Calculated properties

| Formula | Symmetry | System | Method | Change in relaxed cleavage energy per hydrogen atom (energy of segregation from the crystal to the cleaved surface, negative means embrittlement) [eV] | Change in relaxed work of separation ΔW<sub>sep</sub>/W<sub>sep</sub>,0 relative to the pure crystal [%] |
|---|---|---|---|---|---|
| Cu | Fm-3m | decohesion at a (100) layer of interstitial hydrogen atoms, Γ_H = 3.92 nm⁻² (1 per 4 primitive 2D cells), cell charge q = 0, cleaved between atomic planes spaced by 1.79 Å | r2SCAN+rVV10 on r2SCAN geometries | -0.70 | -10.7 |